Calculated properties

* fluorinated β-Ga2O3(010), with 11.6 F per nm², ligand transfer F* + TiCl4 → Cl* + TiFCl3, which hands Cl to a top Ga atom (originally bonded to 3 F and 2 O; already with 2 Cl in place of as many F), 1.37 nm² cell: ωB97M-V//r²SCAN+rVV10 (remark: not checked against measurements; the ligand ends on another atom; the surface is metastable, as it has a lower form) ΔE$_{rxn}$ from the most strongly bound state found to the separated products 1.32 eV
* SiBr$_2$CH$_3$* ⟶ SiBrCH$_3$* + Br* on the Si-terminated ZrSi$_2$(021) surface (c < a < b): r²SCAN+rVV10//rev-vdW-DF2 (remark: not checked against measurements) ΔE of reaction with adsorbates at infinite separation -0.76 eV
* bixbyite In$_2$O$_3$(111) with a bridging hydroxyl coverage of 3.4 OH/nm², reaction O-InMe2* + H2O2 → O-InMe(OMe)* + H2O (oxidant's insertion; following O-H* + InMe3 → O-InMe2* + CH4; the grafted In is bonded to one O and one OH of the surface), lateral cell area of 1.78 nm²: RPBE//r²SCAN+rVV10 (remark: not checked against measurements; other bonds change too) reaction energy ΔE, separated reactants → separated products -2.58 eV, ΔE$_{rxn}$ from the separated reactants to the adsorbed products, prior to desorption -3.02 eV, E$_{des}$ (product) 0.44 eV
* *CH$_2$CCH(CH$_2$)O + *O → *CH$_2$CH(O)CCH + *OH on Ir(100): r²SCAN+rVV10//rev-vdW-DF2 (remark: not checked against measurements) ΔE of reaction with adsorbates at infinite separation -0.54 eV
* elementary step CH$_3$CNHCH* → CH$_3$CNCH* + H* at the Co/Si-terminated (110) surface of CoSi$_2$: r²SCAN+rVV10//rev-vdW-DF2 (remark: not checked against measurements) ΔE of reaction with adsorbates at infinite separation 0.01 eV
* BPSG with an atomic ratio B:P:Si = 3:2:14 (modeled as Si$_{28}$B$_6$P$_4$O$_{75}$), reaction Si-O + H2S → Si-SH + H-O of one molecule with one Si-O bond, local geometry of one site selected for a low transition state: Si–O 1.62 Å, Si–O–Si 144°, 4 O nearest neighbours at the attacked Si, 2 Si at the leaving O: rev-vdW-DF2 on r²SCAN+rVV10 geometries (remark: the same calculation in r2SCAN+rVV10 missed its lab check on reaction energies; the glass is a bond-switching model) ΔE$_{rxn}$ (vs. free molecule + empty glass, negative = favourable) 0.54 eV
* Ge(111), with one H on each top Ge atom, etch step (*Ge)2GeBr2 + Br2(g) → (*Ge)GeBr3 + *GeBr (Br2 breaking the Ge-Ge back bond; once the site has reacted with 1 HBr), 1.25 nm² cell: r²SCAN+rVV10 (remark: not checked against measurements; a ligand bridges two atoms, which the equation doesn't show; other bonds change too) ΔE from the separated reactants to the product -0.35 eV
* clean (2×1)-reconstructed Si$_{0.5}$Ge$_{0.5}$(001) under −2.0% epitaxial strain, matched to Si, reaction Sn (adatom) + Si (top layer) → Sn (top layer) + Si (adatom) (an adatom's exchange into the top layer), lateral cell area of 2.36 nm²: RPBE//r²SCAN+rVV10 (remark: not checked against measurements; one random arrangement of the alloy) energy of reaction 0.65 eV, ΔE$_r$ (product at best site found) 0.56 eV